Computed values

formula, symmetry, system, theory, remark, result, experiment
rock-salt titanium mononitride, -, +3.6% biaxial strain in the (001) plane, SCAN, -, "density of states within about 0.2 eV of the Fermi level 0.443 states/eV per atom; mean Fermi velocity 6.866 10⁵ m/s; energy relative to the unstrained cell 46.92 meV/atom; mean in-plane stress, positive in tension 18.89 GPa", -
Zn4MgS5, R3m, "+3% biaxial strain in the (0001) plane, other dimensions held", PBEsol, -, calculated band gap 1.92 eV, -
Sn2S3Se, Imm2, +1.5% biaxial strain in the (001) plane, r2SCAN, -, lattice constant a 7.536 Å; lattice constant b 7.638 Å; lattice constant c 10.40 Å; density 4.576 g/cm³; mean distance to the nearest neighbour 2.591 Å; shortest distance from Sn to its first shell of neighbours 2.564 Å, -
ZnCdSSe, P3m1, at 6 GPa, Stillinger-Weber (force field), -, lowest optical phonon at the zone centre (negative if imaginary) 95.62 cm⁻¹, -
Heusler InCo2Fe, Fm-3m, +1% uniaxial strain along [111], PBE, -, calculated band gap 0.00 eV, -
GaFe2, Cmmm, -, PBEsol, doubtful, lattice constant c 2.505 Å; shortest distance from Ga to its first shell of neighbours 2.505 Å, -
Co2Fe3Ti, Cmmm, -, PET-OMat-S (machine-learned potential), -, shear modulus (Hill average) 65.72 GPa; Young's modulus (Hill average) 173.3 GPa, -
TaPb2LuO6, R3, -, MACE-MPA-0 (machine-learned potential), -, shear modulus (Hill average) 36.01 GPa; Young's modulus (Hill average) 97.45 GPa; elastic constant C11 186.6 GPa; elastic constant C12 115.5 GPa; elastic constant C13 79.33 GPa; elastic constant C33 120.5 GPa, -
ε-FeSi, P213, at 6 GPa, MACE-MPA-0 (machine-learned potential), -, volume 10.4 Å³ per atom, -
In3AlO6, R3, -, PBEsol, -, electron effective mass 0.20 electron masses, -
SnGeO4, P21/c, +1% biaxial strain in the (001) plane, rigid-ion Morse (force field), -, volume 10.8 Å³ per atom, -
ScBSb2, P3m1, -, LDA, -, lowest optical phonon at the zone centre (negative if imaginary) -28.17 cm⁻¹, -
ZnS (zinc sulphide), P6_3mc, started as P63mc (form 1), revPBE, doubtful: it includes the strain energy of another functional's geometry, formation energy -0.78 eV per atom, ZnS (phase not stated): formation enthalpy = -206 kJ/mol (298 K)
Au2MnLi, Fm-3m, at 2 GPa, RPBE, -, magnetic moment 1.05 μB per atom, -
In3GaAs3Sb, Pmm2, -, PBEsol, -, bulk modulus 54 GPa, -
Mo3TaS6Se2, Pm, -2% biaxial strain in the (001) plane, PBE+D3(BJ), doubtful, density of states within about 0.4 eV of the Fermi level 0.270 states/eV per atom, -
SnSi11, P-4m2, -, PBE+D2, doubtful: it includes the strain energy of another functional's geometry, formation energy 0.05 eV per atom, -
TaWMoN3, P3m1, +1% biaxial strain in the (0001) plane, PBE, -, strain normal to the (0001) plane -0.668 %, -
VTiTe4, -, atomically thin sheet, PBE, -, magnetic moment 0.21 μB per atom, -
CuAu2Co, C2/m, at 12 GPa, SCAN, -, calculated band gap 0.00 eV, -
MgP2SnS6, -, "atomically thin sheet, +0.8% biaxial strain in its plane", r2SCAN, -, electron affinity 3.76 eV, -
Cd2SSe, P-4m2, -1.5% biaxial strain in the (110) plane, MACE-MPA-0 (machine-learned potential), -, "energy relative to the unstrained cell 1.429 meV/atom; mean in-plane stress, positive in tension -0.552 GPa", -
Na (sodium), Im-3m, -, PBEsol, -, density of states within about 0.2 eV of the Fermi level 0.434 states/eV per atom; mean Fermi velocity 11.18 10⁵ m/s, -
TaNb2TiC4, P2/m, -1.2% biaxial strain in the (100) plane, PBE, -, longest distance from Ti to its first shell of neighbours 2.193 Å; strain normal to the (100) plane 0.825 %, -